{"formula": "dissociative attachment of a free electron to MoH2Cl2 (gas phase, products MoH2Cl⁻ and Cl)", "xc": "CCSD(T)//ωB97X-D3(BJ)", "remark": "not checked against measurements", "thermodynamic threshold energy at 0 K [eV]": 1.93}
{"formula": "Al(CH3)3* dissociation to Al(CH3)2* and CH3* on the Al-terminated θ-CuAl2(001) surface at a precoverage of 6.8 CH3 nm⁻²", "case": "supercell area of 1.46 nm²", "xc": "RPBE//rev-vdW-DF2", "remark": "the surface itself rearranges; the layer rearranges into a higher form than its reference, and a lower one may exist", "reverse barrier height, Eb,rev, from products at infinite separation on the surface [eV]": 0.58, "TS energy vs. gas-phase reactant [eV]": 2.40}
{"formula": "OH(ads) on Pt(111)", "case": "supercell area of 1.29 nm²", "xc": "rev-vdW-DF2", "remark": "at best metastable in rev-vdW-DF2; lies above a mixture of thinner and denser layers in rev-vdW-DF2", "average formation energy per adsorbate at a coverage of 4.7 nm⁻², relative to gas-phase H2O and H2 [eV]": 0.49}
{"formula": "baddeleyite-type HfO2", "case": "lanthanum atom occupying a hafnium lattice site (LaHf), [defect] = 1×10²⁰ cm⁻³, q = -1, ignoring scattering from mobile carriers", "xc": "PBEsol (partly with r2SCAN force constants) + T-matrix and Boltzmann transport", "remark": "the same calculation in r2SCAN missed its lab check on dopants that give free carriers; the defect's scattering is probably a little low; the host's anharmonic force constants fit less well than usual", "mean phonon scattering rate at 1.5 THz due solely to defect-induced IFC changes [ns⁻¹]": 5.1, "mean phonon scattering rate at 2 THz due solely to defect-induced IFC changes [ns⁻¹]": 24, "mean phonon scattering rate at 3 THz due solely to defect-induced IFC changes [ns⁻¹]": 53, "mean phonon scattering rate at 4 THz due solely to defect-induced IFC changes [ns⁻¹]": 56, "mean phonon scattering rate at 6 THz due solely to defect-induced IFC changes [ns⁻¹]": 68, "mean phonon scattering rate at 8 THz due solely to defect-induced IFC changes [ns⁻¹]": 91}